formula & symmetry & theory & result \\
\hline
Ca2Zn3 & Immm & r2SCAN & bulk resistivity at room temperature 18.7 μΩ cm \\
PdBi2 & Pa-3 & LDA & density of electronic states g(E) within roughly 0.4 eV on either side of the Fermi level 0.464 states/eV per atom \\
WSc$_{5}$YO$_{12}$ & No. 1 & r2SCAN & V/N 11.7 Å^3/atom \\
Al$_{4}$InPAs$_{4}$ & No. 160 & PBEsol & calculated VBM–CBM gap 0.77 eV \\